First-principles data

MACE-MPA-0 (machine-learned potential) gives RhCo$_{5}$Ni$_{4}$ in No. 156 (-2.25% (0001) biaxial strain) an energy relative to the unstrained cell of 17.03 meV/atom and a mean in-plane stress, positive in tension of -11.31 GPa.